Computed values

At the r2SCAN level, Ca3InRh (Fmmm, #69) shows a Ca-3d N(E_F) per eV per Ca atom of 0.38, a Rh-4d N(E_F) per eV per Rh atom of 0.29, an In-5s N(E_F) per eV per In atom of 0.045 and an In-5p N(E_F) per eV per In atom of 0.90.
At the HSE06 level, F12Rb6Rh (P-1, #2) shows a largest sphere-integrated Rh moment magnitude of 0.61 μ_B and a largest sphere-integrated F moment magnitude of 0.48 μ_B.
According to r2SCAN, ErPS4 (I41/acd) has an effective mass of holes in the a–b plane of 2.0 m₀ and a m*_h,∥c of 0.96 m₀.
According to r2SCAN, Ag4Al2Y3 (C2/m, #12) has a volume per atom of 21.8 Å³/atom.
According to r2SCAN, Sr2Ag2Au (C2/m) has a volume per atom of 27.8 Å³/atom.
At the HSE06 level, NVW (P4/nmm, #129) shows a theoretical band gap of 0.00 eV.
According to r2SCAN, AuO3Y (P2_1/m, #11) has an n-type DOS effective mass of 2.0 m₀, an effective density of states at the conduction band edge at 300 K of 7e+19 cm⁻³, a gap to the next-higher conduction band of 1.37 eV, a hole mass of 1.7 m₀, a density of states effective mass of holes of 2.2 m₀ and a hole effective density of states (Nv) at 300 K of 7.9e+19 cm⁻³.
According to r²SCAN+rVV10 shifted to the HSE06 gap, Cs2Mn3Te4 (Ibam) has a zero-frequency electronic refractive index of 2.32, an optical dielectric constant of 5.38, a 589 nm refractive index of 2.48, an optical birefringence (λ → ∞) of 0.060, a birefringence at 589 nm of 0.082 and an Abbe number V_d of 9.4.
According to HSE06, KLiPaSe3 (Cmcm) has a theoretical band gap of 2.37 eV.
According to r²SCAN+U, BaO7Pu2Rb2 (I4/mmm, #139) has an energy above the convex hull of 0.0 meV per atom and a mass per unit volume of 7.04 g cm⁻³.
At the r²SCAN+rVV10 level, C8H7BrO (Cc) shows an average C Bader charge of 0.09 e, an average H Bader charge of 0.07 e, an average O Bader charge of -1.20 e and an average Br Bader charge of -0.05 e.
At the r²SCAN+rVV10 level, LiRb2Se4Ta (Fddd, #70) shows a principal component of the electric field gradient at the rubidium site of 3.20 ×10²¹ V/m², a Rb quadrupolar asymmetry parameter η_Q of 0.78, a magnitude of e²qQ/h at the Rb site of 10.3 MHz, a max. NQR freq. (Rb) of 5.67 MHz, a principal component of the electric field gradient at the lithium site of -0.044 ×10²¹ V/m² and a Li quadrupolar asymmetry parameter η_Q of 0.53.